La2CuO4 (Cmce), Sr substituting for La, 1 in 8; HSE (remark: doubtful: a missing or small moment may come from starting with too little spin, or none); ΔE_sub 2.4 eV
Cu4Ni3Hf2 (C2/m, #12); r²SCAN+rVV10; near-Fermi-level density of states (DOS, window half-width ≈ 0.4 eV) 0.497 states/eV per atom
NiZr5Sb3 (P6_3/mcm, #193), Ta_Zr defect (8-fold site), 1-in-20 replacement; HSE; near-Fermi-level density of states (DOS, window half-width ≈ 0.4 eV) 0.483 states/eV per atom
PtTe2 (platinum ditelluride) (P-3m1, #164), Ta_Pt defect, 1-in-9 replacement; GGA-PBEsol; near-Fermi-level density of states (DOS, window half-width ≈ 0.4 eV) 0.443 states/eV per atom
Y2PtN2 (I4/mmm), neutral Pt-on-Y antisite, 25-atom cell, from the pure elements; r²SCAN+SOC (remark: doubtful: it includes the strain energy of another functional's geometry); E_f 6.8 eV
Ir2TaTi (P4/mmm, #123); GGA-PBEsol; Debye temperature (elastic) 342.2 K
AgGa2Se4 (I-4), Zn substituting for Ga (site 2 of 2), 1 in 10; HSE (remark: doubtful: it relaxed to a cell whose proportions differ from the given one's by over 8%); near-Fermi-level density of states (DOS, window half-width ≈ 0.4 eV) 0.486 states/eV per atom
TlNaCl4 (I4_1/a, #88); r²SCAN (remark: doubtful); hole conductivity effective mass (directional harmonic mean) 3.093 m0
MnMg2Cl6, S_Cl defect (next to 1 Mg and 2 Mn) in a sheet, 1-in-18 replacement; HSE (remark: doubtful); calculated energy of the lowest unoccupied state relative to the highest occupied state 0.830 eV
Ru3ZnSi2 (P4/mmm); PET-MAD-S 1.6 (machine-learned potential) (remark: without LO-TO splitting); highest-frequency Γ mode without LO–TO splitting 394 cm⁻¹
Bi2Ru6Ti4SbAs (Cm, #8); GGA-PBEsol; ΔEf -0.4 eV/atom
ZnAu2PtSc4 (11-20) (R-3m, #166), 7.0-Å-thick slab; PET-OMat-S (machine-learned potential); E_surf 1.1 J m⁻²
SiP (silicon phosphide) (Pnnm, #58); HSE; median ħω of optical transitions 5.070 eV
TiHf2Se2Te4, neutral Vac_Te defect (next to 1 Hf and 2 Ti) in a sheet, 27-atom cell, chemical potentials of the pure elements; LDA (remark: doubtful: it includes the strain energy of another functional's geometry); E_f 1.9 eV
Ni5Mn, film, in (10-10) orientation,, approximately 7 Å in thickness, {11-20}-oriented in the parent hexagonal frame, palladium in place of the outermost nickel; GGA-PBEsol; near-Fermi-level density of states (DOS, window half-width ≈ 0.2 eV) 1.421 states/eV per atom; spin polarization near the Fermi level -33.30 %; maximum site-projected spin moment 3.376 Bohr magnetons
YHSe2 (P21/m), sheet, 1 layer; r²SCAN+D3(BJ); ΔEf -1.3 eV/atom